Calculated properties

[r²SCAN+rVV10] NdRbS2 (R-3m), evaluated at temperature T = 600 K: lattice thermal conductivity (kL) = 1.8 W/mK, phonon thermal conductivity of the isotopically pure crystal = 1.8 W/mK, lattice thermal conductivity of a polycrystal with 100 nm grains = 1.5 W/mK, phonon thermal diffusivity = 1.3 mm²/s, constant-volume volumetric heat capacity ρc_v = 1.41 MJ/(m³ K), heat-capacity-weighted mean anharmonic linewidth relative to frequency (%) = 4.2
[r²SCAN+rVV10] AlBaGaTe4 (P4/nbm), evaluated at temperature T = 300 K: lattice contribution to the thermal conductivity parallel to a = 1.5 W/mK, b-axis lattice thermal conductivity = 1.5 W/mK, lattice thermal conductivity along the c axis = 2.5 W/mK
[r²SCAN+rVV10] AsMgPSn (I212121), evaluated at temperature T = 600 K: lattice thermal conductivity (kL) = 5.7 W/mK, phonon thermal conductivity of the isotopically pure crystal = 5.8 W/mK, lattice thermal conductivity of a polycrystal with 100 nm grains = 3.0 W/mK, phonon thermal diffusivity = 3.7 mm²/s, constant-volume volumetric heat capacity ρc_v = 1.55 MJ/(m³ K), heat-capacity-weighted mean anharmonic linewidth relative to frequency (%) = 2.0
[r2SCAN] BiIrO6Sc (P-31c), evaluated at temperature T = 300 K: lattice thermal conductivity (kL) = 2.3 W/mK, phonon thermal conductivity of the isotopically pure crystal = 2.4 W/mK, lattice thermal conductivity of a polycrystal with 100 nm grains = 2.0 W/mK, phonon thermal diffusivity = 0.94 mm²/s, constant-volume volumetric heat capacity ρc_v = 2.49 MJ/(m³ K), heat-capacity-weighted mean anharmonic linewidth relative to frequency (%) = 2.4
[r2SCAN] Cu2O4Zn (Fd-3m), evaluated at temperature T = 600 K: lattice thermal conductivity (kL) = 16 W/mK, phonon thermal conductivity of the isotopically pure crystal = 16 W/mK, lattice thermal conductivity of a polycrystal with 100 nm grains = 8.6 W/mK, phonon thermal diffusivity = 4.1 mm²/s, constant-volume volumetric heat capacity ρc_v = 3.81 MJ/(m³ K), heat-capacity-weighted mean anharmonic linewidth relative to frequency (%) = 1.6
[r²SCAN+U] FeO3Sr2 (Immm), evaluated at temperature T = 300 K: lattice thermal conductivity (kL) = 6.8 W/mK, phonon thermal conductivity of the isotopically pure crystal = 6.8 W/mK, lattice thermal conductivity of a polycrystal with 100 nm grains = 4.7 W/mK, phonon thermal diffusivity = 2.8 mm²/s, constant-volume volumetric heat capacity ρc_v = 2.39 MJ/(m³ K), heat-capacity-weighted mean anharmonic linewidth relative to frequency (%) = 2.7
[r2SCAN] Ag2MgS4Si (I-42m), evaluated at temperature T = 300 K: lattice contribution to the thermal conductivity parallel to a = 1.4 W/mK, b-axis lattice thermal conductivity = 1.4 W/mK, lattice thermal conductivity along the c axis = 0.74 W/mK
[r2SCAN] Cs2F6Th (Immm), evaluated at temperature T = 300 K: lattice thermal conductivity (kL) = 1.5 W/mK, phonon thermal conductivity of the isotopically pure crystal = 1.5 W/mK, lattice thermal conductivity of a polycrystal with 100 nm grains = 1.3 W/mK, phonon thermal diffusivity = 0.88 mm²/s, constant-volume volumetric heat capacity ρc_v = 1.74 MJ/(m³ K), heat-capacity-weighted mean anharmonic linewidth relative to frequency (%) = 6.7